First-principles data

| compound | symmetry | system | method | remark | specific surface energy [J m-2] | expt. |
|---|---|---|---|---|---|---|
| MoP | P-6m2 | (11-20) surface, 6.4 Å film | CHGNet 0.3.0 (machine-learned potential) | - | 1.2 | - |
| YAl2N3 | Cmc21 | (110) surface, 10.0 Å film | PET-OMat-S (machine-learned potential) | - | 1.6 | - |
| LaRu2P2 | I4/mmm | (101) surface, 11.3 Å film | DFT-PBEsol | - | 1.7 | - |
| (010)-oriented Al₂GaP₂As surface | Imm2, No. 44 | d_slab = 11.7 Å | PBEsol+D3(BJ) | doubtful: it includes the strain energy of another functional's geometry | 1.3 | - |
| (110)-oriented TaTiSi₄ surface | F222, No. 22 | d_slab = 6.2 Å | DFT-PBE | doubtful: it includes the strain energy of another functional's geometry | 2.5 | - |
| (11-20)-oriented InGaNAs surface | P3m1, No. 156 | d_slab = 7.2 Å | DFT-PBEsol | - | -0.1 | - |
| (10-11)-oriented PdIr surface | R-3m, No. 166 | d_slab = 7.1 Å | DFT-PBEsol | - | 2.3 | - |
| PdPt2Ni | Pmmm | (110) surface, 8.9 Å film | EAM (force field) | - | 2.1 | - |
| (11-20)-oriented Ni₃Ge₂ surface | P-6m2, No. 187 | d_slab = 5.8 Å | PET-OMat-S (machine-learned potential) | - | 1.2 | - |
| ZnCdO2 | P4/mmm | (110) surface, 11.5 Å film | MACE-MPA-0 (machine-learned potential) | - | 0.4 | - |
| Fe | Fm-3m | (001) surface, 6.8 Å film | DFT-PBEsol | doubtful | 3.7 | Fe (Im-3m): mean surface energy = 2.1 J/m² (generally measured just below the melting point) |
| (11-20)-oriented O3-LiMoO₂ surface | - | d_slab = 4.1 Å | DFT-PBEsol | - | 1.9 | - |
| InGaAl2N4 | P3m1 | (11-20) surface, 4.9 Å film | DFT-PBE | - | 1.7 | - |
| (110)-oriented TaTe₄ surface | P4/mcc, No. 124 | d_slab = 9.2 Å | PET-OMAD-S (machine-learned potential) | - | 0.2 | - |
| (110)-oriented YSc₂N₃ surface | I4/mmm, No. 139 | d_slab = 6.9 Å | DFT-r2SCAN | - | 1.1 | - |
| (001)-oriented FeSi-type RuSi surface | - | d_slab = 11.8 Å | DFT-PBE | - | 2.1 | - |
| (110)-oriented B1 PbS surface | - | d_slab = 6.4 Å | DFT-PBE | - | 0.6 | - |
| (0001)-oriented LiHg₃ surface | P6₃/mmc, No. 194 | d_slab = 4.7 Å | WC | doubtful: it includes the strain energy of another functional's geometry | 0.5 | - |
| (11-20)-oriented MgHgZn₂S₄ surface | P3m1, No. 156 | d_slab = 5.9 Å | DFT-PBEsol | - | 0.4 | - |
| (10-10)-oriented PdCo₂ surface | P6₃/mmc, No. 194 | d_slab = 14.5 Å | MEAM (force field) | - | 2.0 | - |
| MgZnO2 | R-3m | (10-10) surface, 3.5 Å film | DFT-PBE | - | 1.4 | - |
| (101)-oriented L10 FePt surface | - | d_slab = 4.4 Å | DFT-PBEsol | - | 2.1 | - |
| (010)-oriented VSn₂ surface | Fddd, No. 70 | d_slab = 9.5 Å | DFT-r2SCAN | - | 1.1 | - |
| (001)-oriented Ba₂SnO₄ surface | I4/mmm, No. 139 | d_slab = 20.2 Å | WC | - | 0.6 | - |
| (111)-oriented antifluorite Mg₂Sn surface | - | d_slab = 3.9 Å | DFT-PBE | doubtful: it includes the strain energy of another functional's geometry | 0.5 | - |
| (11-20)-oriented HfWCN surface | P3m1, No. 156 | d_slab = 5.9 Å | DFT-PBEsol | - | 3.0 | - |
| HfMoP | P-62m | (10-10) surface, 5.9 Å film | PET-MAD-S 1.6 (machine-learned potential) | - | 2.4 | - |
| (11-20)-oriented CaPbS₂ surface | R-3m, No. 166 | d_slab = 6.1 Å | DFT-PBEsol | - | 0.8 | - |
| (11-20)-oriented CdZn surface | P-6m2, No. 187 | d_slab = 7.3 Å | revPBE | - | 0.6 | - |
| (11-20)-oriented InGaZnO₄ surface | R3m, No. 160 | d_slab = 8.2 Å | r2SCAN+D3(BJ) | - | 1.4 | - |
| (100)-oriented Ga₃Al₂As₅ surface | Imm2, No. 44 | d_slab = 6.1 Å | DFT (LDA) | doubtful: it includes the strain energy of another functional's geometry | 0.9 | - |
| (001)-oriented NiH surface | Fm-3m, No. 225 | d_slab = 9.2 Å | DFT (LDA) | doubtful: it includes the strain energy of another functional's geometry | 1.8 | - |